First-principles data

tetragonal intermetallic HfIr₄Sn₆ [I-42m] was studied in DFT (r2SCAN), where its CIELAB lightness L* equals 70, its CIELAB red-green coordinate a* equals 0.00, its b* (CIELAB color) equals -8 and its metric chroma C*_ab equals 8. Within DFT (r2SCAN), monoclinic calcium lanthanum yttrium sulfide (Ca₂LaYS₄) [P2/m] is found to have a CIELAB lightness L* of 40, a CIELAB red-green coordinate a* of 10, a b* (CIELAB color) of 12 and a metric chroma C*_ab of 16. Within DFT (r2SCAN), BaPd2In9 [P6/mmm] is found to have a CIELAB lightness L* of 89, a CIELAB red-green coordinate a* of 0.00, a b* (CIELAB color) of 0.00 and a metric chroma C*_ab of 1. Within DFT (r2SCAN), trigonal intermetallic RhCu₃Al₆ [P3m1] is found to have a CIELAB lightness L* of 77, a CIELAB red-green coordinate a* of 0.00, a b* (CIELAB color) of -3 and a metric chroma C*_ab of 3. monoclinic Sc₃PSe₂ [C2/m] was studied in DFT (r2SCAN), where its CIELAB lightness L* equals 51, its CIELAB red-green coordinate a* equals 4, its b* (CIELAB color) equals -9 and its metric chroma C*_ab equals 10. Within DFT (r2SCAN), hexagonal magnesium iridium indium germanide (Mg₃IrIn₃Ge₂) [P-62m] is found to have a CIELAB lightness L* of 80, a CIELAB red-green coordinate a* of 1, a b* (CIELAB color) of -1 and a metric chroma C*_ab of 1. Within DFT (r2SCAN), tetragonal strontium platinum gallium arsenide (Sr₂Pt₄GaAs₃) [P-4m2] is found to have a CIELAB lightness L* of 76, a CIELAB red-green coordinate a* of -1, a b* (CIELAB color) of 11 and a metric chroma C*_ab of 11. tetragonal intermetallic HfTa₂Mo₃ [P4/mmm] was studied in DFT (r2SCAN), where its CIELAB lightness L* equals 75, its CIELAB red-green coordinate a* equals 3, its b* (CIELAB color) equals 3 and its metric chroma C*_ab equals 4. Within DFT (r2SCAN), monoclinic Y₆As₅P [C2/m] is found to have a CIELAB lightness L* of 66, a CIELAB red-green coordinate a* of 1, a b* (CIELAB color) of 0.00 and a metric chroma C*_ab of 2. tetragonal intermetallic Ag₂InAl [P4/mmm] was studied in DFT (r2SCAN), where its CIELAB lightness L* equals 90, its CIELAB red-green coordinate a* equals 0.00, its b* (CIELAB color) equals 5 and its metric chroma C*_ab equals 5. Within DFT (r2SCAN), CaYSc2S4 [P2/m] is found to have a CIELAB lightness L* of 73, a CIELAB red-green coordinate a* of 7, a b* (CIELAB color) of 64 and a metric chroma C*_ab of 65. Within DFT (r2SCAN), tetragonal barium nickel rhodium antimonide (BaNiRhSb₂) [I-4m2] is found to have a CIELAB lightness L* of 70, a CIELAB red-green coordinate a* of 0.00, a b* (CIELAB color) of 7 and a metric chroma C*_ab of 7. Within DFT (r2SCAN), ThPt3Si [I4mm] is found to have a CIELAB lightness L* of 72, a CIELAB red-green coordinate a* of -5, a b* (CIELAB color) of -4 and a metric chroma C*_ab of 6. Hf5Rh2In4 [Pbam] was studied in DFT (r2SCAN), where its CIELAB lightness L* equals 79, its CIELAB red-green coordinate a* equals 0.00, its b* (CIELAB color) equals 3 and its metric chroma C*_ab equals 3. Within DFT (r2SCAN), monoclinic calcium gold silicide (CaAuSi) [C2/m] is found to have a CIELAB lightness L* of 75, a CIELAB red-green coordinate a* of 1, a b* (CIELAB color) of -1 and a metric chroma C*_ab of 1. orthorhombic intermetallic Zr₂Zn₃In [Fmmm] was studied in DFT (r2SCAN), where its CIELAB lightness L* equals 74, its CIELAB red-green coordinate a* equals 0.00, its b* (CIELAB color) equals 7 and its metric chroma C*_ab equals 7. tetragonal intermetallic Y₂MgGa₉ [P4/mmm] was studied in DFT (r2SCAN), where its CIELAB lightness L* equals 90, its CIELAB red-green coordinate a* equals 0.00, its b* (CIELAB color) equals 0.00 and its metric chroma C*_ab equals 0.00. Within r2SCAN+rVV10, triclinic Ag₂PTeSe₄ [P1] is found to have a CIELAB lightness L* of 67, a CIELAB red-green coordinate a* of -1, a b* (CIELAB color) of 1 and a metric chroma C*_ab of 1. Within DFT (r2SCAN), cubic intermetallic VFe₂Zn [Fm-3m] is found to have a CIELAB lightness L* of 80, a CIELAB red-green coordinate a* of -4, a b* (CIELAB color) of 2 and a metric chroma C*_ab of 4. Within DFT (r2SCAN), Mn2Ni [I41/amd] is found to have a CIELAB lightness L* of 81, a CIELAB red-green coordinate a* of 1, a b* (CIELAB color) of 0.00 and a metric chroma C*_ab of 1. Within DFT (r2SCAN), trigonal intermetallic Mg₇Zn₂ [P-3m1] is found to have a CIELAB lightness L* of 95, a CIELAB red-green coordinate a* of 0.00, a b* (CIELAB color) of -1 and a metric chroma C*_ab of 1. tetragonal intermetallic ZrTa₂Ga₂ [P4/mbm] was studied in DFT (r2SCAN), where its CIELAB lightness L* equals 73, its CIELAB red-green coordinate a* equals 0.00, its b* (CIELAB color) equals 0.00 and its metric chroma C*_ab equals 0.00. tetragonal intermetallic BaScPd₂ [P4/mmm] was studied in DFT (r2SCAN), where its CIELAB lightness L* equals 77, its CIELAB red-green coordinate a* equals 1, its b* (CIELAB color) equals 10 and its metric chroma C*_ab equals 10. Within DFT (r2SCAN), W2NiB2 [P4/mbm] is found to have a CIELAB lightness L* of 78, a CIELAB red-green coordinate a* of 2, a b* (CIELAB color) of 4 and a metric chroma C*_ab of 4.